When Ta$_{2}$PtAl [Immm, #71] is calculated with r2SCAN, the lightness in the CIE L*a*b* color space is 78, the a* coordinate in CIELAB color space is 2, the b* coordinate in CIELAB colour space is -1 and the C* is 3.
We ran r2SCAN on FeCo2Ir [P4/mmm] and found that its mean atoms-in-molecules (AIM) charge on Fe is 0.47 e, its mean atoms-in-molecules (AIM) charge on Co is 0.21 e and its mean atoms-in-molecules (AIM) charge on Ir is -0.88 e.
When Fe$_{2}$Co [P$\bar{3}$m1, #164] is calculated with r2SCAN, the nearest-neighbour Fe–Co distance is 2.45 Å.
When K$_{3}$La$_{3}$ZrO$_{8}$ [R$\bar{3}$m, #166] is calculated with r2SCAN, the average electron effective mass is 0.91 m0.
We ran r2SCAN on Pd2Pt6Cu [P-6m2] and found that its average interband ε₂ between 800 and 2500 nm is 56.
We ran r2SCAN shifted to the HSE06 gap on Ca$_{3}$Ga$_{2}$P$_{4}$ [Pnnm, #58] and found that its computed absorption onset energy minus bandgap is 0.23 eV, its direct absorption edge (α = 10 μm⁻¹) is 2.87 eV, its direct optical absorption coefficient α at λ = 589 nm is 2.3 per μm and its ideal PCE at 0.5 μm absorber thickness (direct transitions only) is 23.6 %.
We ran r2SCAN+rVV10 on Sn$_{5}$Te$_{6}$ [R$\bar{3}$m, #166] and found that its shear elastic modulus is 12.6 GPa, its Young's modulus E is 33.8 GPa, its Poisson's ratio ν is 0.35, its crystal density is 6.45 g cm⁻³, its modulus of hydrostatic compression is 35.8 GPa and its universal anisotropy index A^U is 0.97.
When Zn$_{2}$Mn$_{9}$O$_{13}$ [P$\bar{1}$, #2] is calculated with r2SCAN+U, the main component V$_{zz}$ of the EFG tensor at Zn is -1.81 ×10²¹ V/m², the η$_{Q}$(Zn) is 0.81, the modulus of the zinc nuclear quadrupole coupling e²Qq/h is 5.35 MHz and the highest nuclear quadrupole resonance frequency of zinc is 1.46 MHz.
We ran HSE06 on Cs3TlTe2O8 [P-3m1] and found that its computed minimum direct band gap is 4.38 eV, its computed band gap in the presence of spin-orbit coupling is 3.85 eV and its computed minimum direct band gap with spin-orbit coupling is 4.34 eV.
When La$_{2}$Pt$_{3}$CuSn$_{4}$ [P$\bar{4}$m2, #115] is calculated with r2SCAN, the 450 nm reflectance is 39 %, the 550 nm reflectance is 51 %, the 633 nm reflectance is 49 % and the 650 nm reflectance is 49 %.
When CsGaUI$_{6}$ [P$\bar{3}$1c, #163] is calculated with r2SCAN+U, the formation energy per atom is -1.1 eV atom⁻¹.
We ran r2SCAN on PdCrTeO$_{6}$ [P4$_{2}$nm, #102] and found that its avg. Bader vol. (Pd) is 12.0 Å^3, its avg. Bader vol. (Cr) is 7.7 Å^3, its avg. Bader vol. (Te) is 8.9 Å^3 and its avg. Bader vol. (O) is 11.6 Å^3.